## CoOF (Pmn21, orthorhombic)
r2SCAN+U results
magnetic moment: 0.00 μ_B/atom